## PdSiSe$_3$(40-1) slab [C2/m, no. 12]
r2SCAN+rVV10 results
surface energy: 0.18 J m-2

## ordered NiSb$_{0.5}$As$_{0.5}$(10-11) slab [P-6m2, no. 187], spin-restricted
r2SCAN+rVV10 results
surface energy: 1.00 J m-2